{"formula": "bare Ru(0001) slab", "case": "reaction Ru(tmm)(CO)3 → C7H5O3Ru* + H* (by C-H scission; Ru(tmm)(CO)3 = tricarbonyl(trimethylenemethane)ruthenium) at a full inhibitor layer of methanethiol (bound by MeSH → CH3S* + ½ H2; 6.3 per nm²), supercell area of 1.57 nm²", "xc": "r2SCAN+rVV10", "remark": "an unconfirmed saddle; the inhibitors move aside, over an unknown barrier", "interatomic distance between the reacting carbon and hydrogen atoms at the transition state [Å]": 1.57, "interatomic distance between the reacting hydrogen and ruthenium atoms at the transition state [Å]": 1.76, "interatomic distance between the reacting carbon and ruthenium atoms at the transition state [Å]": 2.05}
{"formula": "bare W(110)", "case": "reaction HfCp(NMe2)3 → C11H22HfN3* + H* (by C-H scission; HfCp(NMe2)3 = (cyclopentadienyl)tris(dimethylamido)hafnium) at a full inhibitor layer of benzenethiol (bound by PhSH → C6H5* + S* + ½ H2; 2.0 per nm²), less one molecule per cell,, 1.48 nm² cell", "xc": "r2SCAN+rVV10", "interatomic distance between the reacting carbon and hydrogen atoms at the transition state [Å]": 1.44, "interatomic distance between the reacting hydrogen and tungsten atoms at the transition state [Å]": 1.86, "interatomic distance between the reacting carbon and tungsten atoms at the transition state [Å]": 2.23}
{"formula": "bare Cu(111) slab", "case": "reaction Hf(NMe2)4 → C8H23HfN4* + H* (by C-H scission; Hf(NMe2)4 = tetrakis(dimethylamido)hafnium) at a full inhibitor layer of butyl(dimethylamino)dimethylsilane (bound by SiMe2(nBu)(NMe2) → SiC8H20N* + ½ H2; 1.3 per nm²), supercell area of 1.48 nm²", "xc": "r2SCAN+rVV10", "interatomic distance between the reacting carbon and hydrogen atoms at the transition state [Å]": 2.04, "interatomic distance between the reacting hydrogen and copper atoms at the transition state [Å]": 1.71, "interatomic distance between the reacting carbon and copper atoms at the transition state [Å]": 2.78}
{"formula": "bare Mo(110) slab", "case": "reaction GaMe3 → C3H8Ga* + H* (by C-H scission; GaMe3 = trimethylgallium) at a full inhibitor layer of butanethiol (bound by BuSH → C4H9S* + ½ H2; 5.9 per nm²), less one molecule per cell,, supercell area of 1.54 nm²", "xc": "r2SCAN+rVV10", "interatomic distance between the reacting carbon and hydrogen atoms at the transition state [Å]": 1.38, "interatomic distance between the reacting hydrogen and molybdenum atoms at the transition state [Å]": 1.91, "interatomic distance between the reacting carbon and molybdenum atoms at the transition state [Å]": 2.21}
{"formula": "bare Co(0001) slab", "case": "reaction Hf(NMe2)4 → C8H23HfN4* + H* (by C-H scission; Hf(NMe2)4 = tetrakis(dimethylamido)hafnium) at a full inhibitor layer of acetic acid (bound by AcOH → C2H3O2* + ½ H2; 6.8 per nm²), less one molecule per cell,, supercell area of 1.47 nm²", "xc": "r2SCAN+rVV10", "remark": "an unconfirmed saddle", "interatomic distance between the reacting carbon and hydrogen atoms at the transition state [Å]": 1.86, "interatomic distance between the reacting hydrogen and cobalt atoms at the transition state [Å]": 1.79, "interatomic distance between the reacting carbon and cobalt atoms at the transition state [Å]": 2.87}
{"formula": "bare Pt(111) slab", "case": "reaction Hf(NMe2)4 → C8H23HfN4* + H* (by C-H scission; Hf(NMe2)4 = tetrakis(dimethylamido)hafnium) at a full inhibitor layer of trimethoxy(propyl)silane (bound by Si(nPr)(OMe)3 → SiC6H15O3* + ½ H2; 1.8 per nm²), supercell area of 1.67 nm²", "xc": "r2SCAN+rVV10", "interatomic distance between the reacting carbon and hydrogen atoms at the transition state [Å]": 1.33, "interatomic distance between the reacting hydrogen and platinum atoms at the transition state [Å]": 1.88, "interatomic distance between the reacting carbon and platinum atoms at the transition state [Å]": 3.18}